Computed values

According to PBEsol, Cs2SI2Cl2Br2 (Fmmm, no. 69) (remark: doubtful: the cell and its end members may not have kept one structure) has an excess enthalpy over a mechanical mixture of I4/mmm Cs2SCl4Br2 and I4/mmm Cs2SI4Br2 of -22.69 meV atom⁻¹.